Calculated properties

Crystal, System, Method, Remark, Result
amorphous In-Ga-Zn oxide (In:Ga:Zn = 1:3:2), "O atom (neighbours Zn at 1.83 Å (which has 4 O), Ga at 1.83 Å (4 O), Zn at 1.92 Å (4 O); 2.37 Å from the defect) at an O vacancy with one H 2.6 Å away (charge -1; as H on metal; the missing O was bonded to 1 Ga and 3 Zn; the metals nearest to the vacant site are Ga at 1.5 Å, Zn at 1.7 Å, Zn at 1.8 Å, Zn at 3.0 Å and Ga at 3.3 Å)", HSE06 on r²SCAN geometries, "such values missed their lab check; a learned potential made the glass; metals trap two of the electrons, and in HSE06 such forms are almost never as stable as charge +1", oxygen-17 quadrupolar coupling C_Q 5.82 MHz; η (EFG) 0.53
an N dangling bond (backed by two Si) with added H near the interface of SiO2 on Si3N4 (model 2), 2.9 Å into the amorphous Si3N4 from interface 2, DFT (r2SCAN), one site in one model; a lower structure may be missing; not checked against measurements, "reaction energy of passivation with H₂ as the atomic reservoir, EF at midgap of amorphous Si₃N₄ (negative if exothermic) -1.48 eV"